Calculated properties

Compound  Case  Functional  Kinetic energy of the TiO2 along the normal (at 9.37 fs) [eV]  Kinetic energy of the TiO2 along the normal (at 19.65 fs) [eV]  Kinetic energy of the TiO2 along the normal (at 31.22 fs) [eV]  Kinetic energy of the TiO2 along the normal (at 44.32 fs) [eV]  Kinetic energy of the TiO2 along the normal (at 59.04 fs) [eV]  Kinetic energy of the TiO2 along the normal (at 77.97 fs) [eV]
initially bare TiN(100), with N replaced by 2 O at 1.4 per nm²  recoil ejection of TiO2 from the surface, E_kick = 13.15 eV away from the surface along its normal, on TiO₂ as a whole incl. bridging ligands, single run, 4 Ti-N and 4 O-Ti anchoring bonds, Ti 1.65 Å below the topmost atom, 0.71 nm² cell, 0 K  r2SCAN molecular dynamics  11.93  9.42  6.88  4.96  3.85  2.76